DFT results

* Mo1 Se1 Te1 (space group No. 8), nanosheet, 3 monolayers: PBE+D3(BJ) (remark: doubtful) ionization potential (IP) 4.25 eV